Simulation summary

Calculations on CrPt (Pmma) (biaxially strained by -3% in the (001) plane, cell otherwise fixed) with SevenNet-l3i5 (machine-learned potential) yield a ΔE vs. the undeformed cell of 50.30 meV/atom and an average of the two in-plane principal stresses (tension taken as positive) of -20.68 GPa.
Calculations on orthorhombic-I ZrO2 (Pbca) (-1.6% biaxial strain in the (001) plane) with PBEsol yield a ΔE vs. the undeformed cell of 6.924 meV/atom and an average of the two in-plane principal stresses (tension taken as positive) of -5.801 GPa.
With PBEsol, we obtain for a 2D form of CoFeIP (biaxial in-plane strain ε = +3%) (remark: doubtful) a ΔE vs. the undeformed cell of 16.92 meV/atom and a mean in-plane 2D stress (positive = tensile) of 2.581 N/m.
With SevenNet-l3i5 (machine-learned potential), we obtain for Co<sub>2</sub>Ni<sub>2</sub>RuSi<sub>10</sub> (R3m) (ε_[0001] = -1.2%, uniaxial) a ΔE vs. the undeformed cell of 0.544 meV/atom and a uniaxial stress (tension positive) of -1.084 GPa.
Calculations on digallium pentatelluride (I4/m) ([001], [100] shear strain component = +3.38%) with AM05 yield a ΔE vs. the undeformed cell of 1.904 meV/atom and a shear stress σ<sub>s</sub> of 0.587 GPa.
Calculations on ilmenite NiTiO3 (R-3) (-2% uniaxial strain along [0001]) with MACE-MPA-0 (machine-learned potential) yield a ΔE vs. the undeformed cell of 2.625 meV/atom and a uniaxial stress (tension positive) of -3.940 GPa.
Calculations on Al<sub>12</sub>CoPt<sub>3</sub> (P4/mmm) (ε<sub>biax</sub> = -1.5% in the (001) plane) with MS1 (remark: doubtful) yield a ΔE vs. the undeformed cell of 5.975 meV/atom.
With r2SCAN, we obtain for Cu<sub>2</sub>Rh<sub>5</sub> (Immm) (ε_[001] = -1.2%, uniaxial) a ΔE vs. the undeformed cell of 1.781 meV/atom and a uniaxial stress (tension positive) of -3.503 GPa.
With r2SCAN+D3(BJ), we obtain for Ga<sub>3</sub>InSe<sub>2</sub>Te<sub>2</sub> (Cm) (-3% [010] uniaxial strain, lateral dimensions fixed) a ΔE vs. the undeformed cell of 7.253 meV/atom and a uniaxial stress (tension positive) of -2.652 GPa.
Calculations on Al<sub>2</sub>Cu<sub>4</sub>Ni (R-3m) (+2.4% [11-20] uniaxial strain, lateral dimensions fixed) with EAM (force field) yield a ΔE vs. the undeformed cell of 2.458 meV/atom and a uniaxial stress (tension positive) of 2.472 GPa.
Calculations on LiMgIr4Sn4 (Pmm2) (+0.75% biaxial strain in the (001) plane) with PET-MAD-S 1.6 (machine-learned potential) yield a ΔE vs. the undeformed cell of 1.236 meV/atom and an average of the two in-plane principal stresses (tension taken as positive) of 1.387 GPa.
With PET-MAD-S 1.6 (machine-learned potential), we obtain for beta-cesium lead bromide (ε_[001] = -2%, uniaxial) a ΔE vs. the undeformed cell of 2.237 meV/atom and a uniaxial stress (tension positive) of -0.879 GPa.
Calculations on Ga<sub>3</sub>InP<sub>2</sub>Sb<sub>2</sub> (Cmm2) (+3% [100] uniaxial strain, lateral dimensions fixed) with r2SCAN yield a ΔE vs. the undeformed cell of 7.661 meV/atom and a uniaxial stress (tension positive) of 3.194 GPa.
Calculations on CoNi<sub>2</sub>Ti (P4/mmm) (biaxially strained by +2% in the (001) plane, cell otherwise fixed) with SevenNet-l3i5 (machine-learned potential) yield a ΔE vs. the undeformed cell of 11.70 meV/atom and an average of the two in-plane principal stresses (tension taken as positive) of 7.680 GPa.
Calculations on Ga4Al3SbAs6 (R3m) (+2.25% shear strain between [11-20] and [0001]) with SG4 yield a ΔE vs. the undeformed cell of 1.217 meV/atom and a shear stress σ<sub>s</sub> of 0.738 GPa.
Calculations on CoMn (P3m1) (ε<sub>biax</sub> = +1.2% in the (10-10) plane) with MEAM (force field) yield a ΔE vs. the undeformed cell of 2.605 meV/atom and an average of the two in-plane principal stresses (tension taken as positive) of 2.927 GPa.